DFT results

Q: What does MACE-MPA-0 (machine-learned potential) give for the neutral calcium vacancy in Y3Ca2S6 (space group #12) (33-atom cell, from the pure elements)?
A: The ΔE_f is 2.22 eV.